Simulation summary

At the r2SCAN+rVV10 level, the Br2/anatase TiO2(101) adsorption system with a bare substrate (non-dissociative adsorption, θ = 0.86 nm⁻²) shows a deformation energy of the surface of 0.03 eV, a deformation energy of the adsorbate of 0.00 eV, an interaction energy (E_int) of the distorted fragments, adsorbate and surface of -0.55 eV, a nonlocal dispersion contribution to the adsorption energy of -0.23 eV, a change in zero-point energy upon adsorption of 0.01 eV and a harmonic wavenumber of the highest-frequency adsorbate mode of 323 1/cm. At the PBEsol ΔSCF on r2SCAN+rVV10 geometries level, a C atom (bonded to 2 C and S) of gaseous benzenethiol (PhSH) (isolated molecule) shows a C 1s core ionization energy (vacuum-level reference, calibrated using one measured peak) of 291.25 eV and a C 1s binding energy shift relative to C bonded to 4 H in gas-phase CH4 of 0.41 eV. According to RPBE//rev-vdW-DF2, the H-transfer step from adsorbed CCHCHCHO to the Mo(321) surface, CCHCHCHO* → CCHCCHO* + H* (remark: not checked against measurements) has a reaction energy for separately adsorbed reactants and products of -0.75 eV. According to r2SCAN-D4//ωB97X-D3(BJ), the gas-phase dissociative electron attachment e⁻ + MoCpCl → MoCp + Cl⁻ (remark: not checked against measurements) has a thermochemical reaction threshold ΔE(0 K) of 1.70 eV. At the r2SCAN level, Cl substituting for Si at the coincidence interface of tetragonal MoSi2(110) with N-terminated TiN(111) (one solute atom per 0.71 nm², matched at 4:9 surface cells, rotated by 0.1°, TiN strained by 0.9% and 0.6%) (remark: this method missed its lab check; an idealized interface, with no sites tried inside the TiN; the fracture surfaces are metastable) shows a Rice-Wang change in work of separation per solute atom, solute on the TiN fracture surface (negative if embrittling) of -0.90 eV and a segregation-induced change in W_sep per unit area (solute staying on the TiN fracture surface) of -0.20 J/m2. According to PBE0-D3(BJ)//ωB97X-D3(BJ), the gas-phase dissociative ionization e⁻ + SiPhCl3 → SiPhCl2⁺ + Cl + 2 e⁻ (remark: not checked against measurements) has a thermochemical reaction threshold ΔE(0 K) of 11.46 eV. According to transition-state theory on rev-vdW-DF2//r2SCAN+rVV10, the reaction SiMe3(NMe2) → SiMe3* + NMe2* (opening one of the surface's Si-O bonds; SiMe3(NMe2) = (dimethylamino)trimethylsilane) on amorphous SiO2 with 4.1 F per nm² (1.45 nm² cell, gas at 10 Pa) (remark: this method missed its lab check on sticking probabilities; an unconfirmed saddle; one patch of a glass that a learned potential made; the slab has a lower form; with estimated vibrations) has an E_a(from adsorbed state, 250 °C) in the Arrhenius rate law of 1.06 eV, a log10 of the surface reaction rate constant relative to the adsorbed state, k in s⁻¹, T = 250 °C of 0.2, a log10(k_rev/s⁻¹) at 250 °C of -3.6 and a log10 of the fraction of impinging molecules that react at 250 °C of -13.2. According to RPBE, the hcp Ru(0001) / CsCl-type RuAl(110) junction (listed from the bottom up, matched at 15:8 surface cells, strained by up to 2%, close-packed rows parallel) (remark: the same calculation in r2SCAN missed its lab check; an idealized interface) has an adhesion work of RuAl atop Ru of 3.95 J/m2. According to r2SCAN+rVV10, the reaction Si-H* + AlCl3 → Si-AlCl2* + HCl (ligand exchange on a hydrogen-ended surface) on Si(111) with a monolayer of hydrogen (one H bound to each top Si) (1.15 nm² supercell) (remark: its k-points omit Γ, so the gap may be too wide) has an energy of the slab's highest occupied state with respect to vacuum prior to reaction of -5.05 eV, a vacuum-aligned lowest empty level of the slab before the surface reaction of -3.62 eV and an E_HOMO (slab, vs. vacuum, after reaction, any gas product removed) of -5.45 eV. At the r2SCAN+rVV10 level, epitaxial Co strained to the in-plane lattice of Ag(100) (remark: this method missed its lab check on wetting) shows a cohesive energy per atom of the first monolayer on the substrate, including film–substrate bonding, vs. free atoms (positive = bound) of 3.64 eV and an E_buried − E_overlayer per film atom, for the first monolayer under the top substrate layer of -0.39 eV. At the r2SCAN on r2SCAN+rVV10 geometries level, the reaction Ge-O + H2 → Ge-H + H-O of one molecule with one Ge-O bond in non-crystalline GeO2 (at one 1.77 Å bond selected for low transition-state and product energies, attacked Ge coordinated by 4 O, leaving O by 2 Ge, Ge–O–Ge angle 114°) (remark: the same calculation in r2SCAN+rVV10 missed its lab check on reaction energies; a learned potential made the glass; reducing the cations instead may be far more favourable) shows a reaction energy ΔE referenced to the isolated molecule and the bare glass, negative if favorable of -0.67 eV. According to B2GP-PLYP-D3(BJ)//ωB97X-D3(BJ), the LaF⁻ + O dissociation channel of electron attachment to an isolated LaOF molecule (remark: not checked against measurements; spin-contaminated) has a thermochemical reaction threshold ΔE(0 K) of 6.60 eV. According to r2SCAN+rVV10, monoclinic Sr:HfO2 (space group P21/c) with 6.25% Sr on the cation sublattice, 3.12% compensating vacancies on the O sublattice and sequential dopant filling of adjacent cation layers perpendicular to the polar phase's c axis (Hf30Sr2O62 supercell, cell shape and volume relaxed to zero stress) has a monoclinic angle β of 100 deg and a V/N_cation of 34.68 Å^3. At the transition-state theory on rev-vdW-DF2//r2SCAN+rVV10 level, the reaction Ta(NMe2)5 → Ta(NMe2)4* + NMe2* (Ta(NMe2)5 = pentakis(dimethylamido)tantalum) at a full inhibitor layer of butanethiol (bound by BuSH → C4H9S* + ½ H2; 5.7 per nm²), less one molecule per cell, on clean (0001) facet of Ru (1.57 nm² slab cell, gas phase at 10 Pa) (remark: not checked against measurements; from a constrained structure, not a true saddle; with estimated vibrations) shows a log10 of the surface reaction rate constant relative to the adsorbed state, k in s⁻¹, T = 250 °C of -54.1. According to r2SCAN+rVV10, F-substituted a-InGaZnO4 (initially bare, 1.7 O nm⁻² replaced, 2 F for each) (1.16 nm² surface cell) (remark: from a provisional projection; one patch of a glass that a learned potential made) has a mean F-Ga ICOHP for added F bonded to 1 Ga of -7.25 eV and a mean fluorine–gallium bond order (ICOBI) for added fluorine bound to 1 Ga of 0.70. According to r2SCAN+rVV10, one H2O molecule in porous organosilicate glass (SiCOH) with two methyl groups to three Si (modelled as Si27C18O45H54) (at one cell's lowest site, centred 2.77 Å from the nearest atom of the undisturbed glass, closest contact H to O 2.15 Å, at rest) (remark: the glass is a bond-switching model) has a 7th highest harmonic normal-mode frequency of the gas species with the glass network fixed of 110 1/cm and a 8th highest harmonic normal-mode frequency of the gas species with the glass network fixed of 80 1/cm. At the ωB97M-V//ωB97X-D3(BJ) level, the gas-phase silylation Pt(CH3)2(cod) + Si2H6 → Pt(SiH3)(CH3)(cod) + SiH3CH3 (cod: 1,5-cyclooctadiene) (remark: not checked against measurements) shows a TS enthalpy at 298 K relative to separated reactants (singlet pathway, step 2 of 2) of 7.2 kJ/mol. At the ωB97M-V/C-PCM//B3LYP-D4 level, the cleavage of the Si-N bond in Si(NH2)F2-N(SiH3)2 (a Si3N4 model cluster) by aqueous F⁻ (extra explicit waters: 3, etchant: 1 M, mechanism: associative) (remark: this method missed its lab check) shows a free energy of the fourth transition state (Si–N bond breaking with hydrogen transfer) with respect to the isolated reactants at 25 °C of 28.4 kJ/mol and a product-complex free energy at 25 °C, referenced to the free reactants of -33.3 kJ/mol. At the transition-state theory on optB88-vdW//r2SCAN+rVV10 (no better than guessing on published processes) level, the initial uptake of (1-ethyl-1,4-cyclohexadiene)(ethylbenzene)ruthenium after the inhibitor butanethiol (100 Pa; a layer with a one-molecule gap in each cell wherever it stays) on clean TiN(100) versus amorphous SiO2 with a surface OH density of 4.1 per nm² (precursor partial pressure 10 Pa) (remark: r2SCAN+rVV10 missed its lab check on sticking probabilities; first steps on ideal surfaces, not a film's selectivity; one patch of a glass that a learned potential made; the limits are for a further step that takes 1 s or no time; the reference surface relaxed to a lower form; the slab has a lower form; this approach missed its lab check on selectivity; uptake on SiO2 is rough; uptake on TiN(100) may be too low) shows a lower limit of log10(uptake rate on TiN(100) / uptake rate on SiO2) at 250 °C of -40.1, a lower limit of log10(uptake rate on TiN(100) / uptake rate on SiO2) at 350 °C of -34.5, an upper estimate of the log10 relative uptake rate, TiN (100) versus SiO2, at 250 °C of -35.5 and an upper estimate of the log10 relative uptake rate, TiN (100) versus SiO2, at 350 °C of -28.6. At the HSE06 (relaxed in HSE06) level, oxygen vacancy in amorphous In–Ga–Zn–O (In:Ga:Zn = 2:1:1) (remark: a learned potential made the glass; probably too shallow; leaves out levels buried in the valence band; some of its traps are shallow in r2SCAN, and may ionise in a larger cell) shows a site-to-site standard deviation of the filled Kohn-Sham defect level, q = 0 of 0.31 eV. According to r2SCAN, an O atom (bonded to 4 In; 2.85 Å from the defect) at an O vacancy (charge +2; the missing O was bonded to 2 In and 1 Zn; nearest metals In at 2.1 Å, Zn at 2.2 Å, In at 2.6 Å, In at 3.3 Å and In at 3.4 Å) in amorphous mixed oxide of indium, gallium and zinc in the atomic proportions 10:1:1 (remark: not checked against measurements; a learned potential made the glass; without the cell's charged background, about 0.2 eV higher per unit of positive charge; with the core hole its sign may differ) has an O 1s BE shift (initial state only) vs. mean O BE of the defect-free film of -0.13 eV and an initial-state chemical shift of the O 1s XPS binding energy from the same atom's defect-free value of -0.23 eV. At the r2SCAN level, a C–vacancy defect pair (C_O–V_O) in β-Ga2O3 [C2/m] (charge 0, on the Ga site with 4 O at 1.84 to 1.87 Å, the O site with 3 Ga at 1.84 to 1.94 Å and the O site with 4 Ga at 1.87 to 2.07 Å) (remark: such values missed their lab check) shows an average change in oxygen 1s binding energy from its perfect-crystal value for 2 atoms 2.3 Å from the defect center (initial-state approximation) of 0.26 eV, an initial-state shift in O 1s core-electron binding energy (ΔCEBE) from its perfect-crystal value, for a single atom 2.8 Å from the defect center of -0.25 eV, an initial-state shift in O 1s core-electron binding energy (ΔCEBE) from its perfect-crystal value, for a single atom 2.9 Å from the defect center of 0.18 eV, an oxygen 1s initial-state core-level shift (CLS) in binding energy with respect to the pristine crystal, for the one atom with the lower value among 2 inequivalent types 3.6 Å from the center of the defect of -0.78 eV, an initial-state ΔE_B(O 1s) w.r.t. perfect crystal (one atom at r = 3.6 Å from defect center, higher-valued of 2 site types at this r) of -0.71 eV and an initial-state shift in O 1s core-electron binding energy (ΔCEBE) from its perfect-crystal value, for a single atom 4.2 Å from the defect center of 0.22 eV. According to ωB97M-V/C-PCM//B3LYP-D4 with no outer waters and a literature proton hydration energy, the ligand exchange [MoCl(OH)3(H2O)2] + Cl⁻ + H⁺ ⇌ [MoOCl2(H2O)3] + H2O in water (remark: not checked against measurements, and ωB97M-V/SMD's mean absolute error on binding constants is 8.1 log units) has a log K at 25 °C of 4.7. According to r2SCAN-D4//ωB97X-D3(BJ), the formation of GeH3 and CH4 from GeH4 and CH3 via gas-phase abstraction (remark: the same calculation in ωB97M-V missed its lab check on activation energies) has an enthalpic barrier at 298 K from infinitely separated reactants along the doublet reaction path of 10.2 kJ/mol.